At the optB86b-vdW level, the YMn₂Si₂(100) surface (I4/mmm) (3.8 Å thick film) (remark: doubtful) shows a near-E_F spin polarization of -21.54 %. According to DFT (r2SCAN), the (11-20) surface of VTlF2 (R-3m) (8.2 Å film) has a near-E_F spin polarization of 21.02 % and a largest atomic spin magnetic moment of 2.423 μ_B. According to r2SCAN+rVV10, the (110) surface of MnRh2Ga (Fm-3m) (6.3 Å film) (remark: doubtful) has a near-E_F spin polarization of 47.99 %. At the hybrid DFT (HSE06) level, S on the O site (next to 1 Mn) in Sr₄RuMnO₈ (Cmmm) (1 out of 16) (remark: not the ground state; doubtful) shows a near-E_F spin polarization of -15.67 %. According to r2SCAN+rVV10, Cr on the Cu site (site 1 of 2) in La₃Cu₂BiO₈ (P4mm) (1 out of 4) has a near-E_F spin polarization of 11.30 %, a M_tot per cell of 4.272 μ_B and a largest atomic spin magnetic moment of 2.642 μ_B. At the DFT (r2SCAN) level, a neutral Pt-on-Fe antisite in Sc2FePt (Fm-3m) (32-atom cell) shows a near-E_F spin polarization of -32.65 % and a largest atomic spin magnetic moment of 1.671 μ_B. According to DFT (LDA), the MnAuAg(110) surface (I4mm) (11.8 Å thick film) has a near-E_F spin polarization of -29.24 % and a largest atomic spin magnetic moment of 4.123 μ_B. According to DFT (PBEsol), the FeNi₅Ga₂(100) surface (I4/mmm) (9.2 Å thick film) (remark: doubtful) has a near-E_F spin polarization of -31.84 %. According to HSE12, Zn on the Al site (site 2 of 2) in TaCo₄Al₃ (I4/mmm) (1 out of 12) (remark: doubtful) has a near-E_F spin polarization of -31.90 % and a M_tot per cell of 12.99 μ_B. At the DFT (r2SCAN) level, Sn on the Ti site in Sc₂TiInO (P4/mmm) (1 out of 6) shows a near-E_F spin polarization of 30.70 % and a M_tot per cell of 9.896 μ_B. According to DFT (r2SCAN), Sr₃LaFe₄O₁₂ (Im3̄m) (remark: doubtful) has a near-E_F spin polarization of 0.25 %. At the DFT (PBEsol) level, the (100) surface of VSiSb (P4/nmm) (5.3 Å film) shows a near-E_F spin polarization of -15.95 % and a largest atomic spin magnetic moment of 0.907 μ_B.